SiP2OF2 (P1)
functional: an independent-particle absorption spectrum (r2SCAN+rVV10, shifted to HSE06's gap)
birefringence at 589 nm: 0.480
refractive index at 589 nm: 2.44
computed height of the onset of absorption above the band gap: 0.00 eV

ThBr2Cl2 (C2/m)
functional: an independent-particle absorption spectrum (r2SCAN+rVV10, shifted to HSE06's gap)
birefringence at 589 nm: 0.101
refractive index at 589 nm: 1.92
computed height of the onset of absorption above the band gap: 0.10 eV

Ga3AgAs2Se2 (P-4m2)
functional: an independent-particle absorption spectrum (r2SCAN+rVV10, shifted to HSE06's gap)
birefringence at 589 nm: 0.182
refractive index at 589 nm: 3.29
computed height of the onset of absorption above the band gap: 0.04 eV

TiSrCl6 (R-3)
functional: an independent-particle absorption spectrum (r2SCAN+rVV10, shifted to HSE06's gap)
birefringence at 589 nm: 0.004
refractive index at 589 nm: 2.07
computed height of the onset of absorption above the band gap: 0.03 eV